formula  system  method  greatest force pulling the departing fragment back [eV/Å]  rise of the departing fragment at the greatest force [Å]
fluorinated wurtzite ZnO(0001), with 5.6 bridging F per nm²  recoil ejection of Zn from the surface, kick along the outward normal to the Zn atom, which has 3 Zn-O and 2 Zn-F bonds to the surface and lies 1.10 Å below the highest atom, 1.08 nm² cell at 0 K, one trajectory after a recoil of 5.727 eV, the departing fragment being the kicked atoms with any ligands that hung on them, less any that have broken away  r2SCAN molecular dynamics  3.38  0.84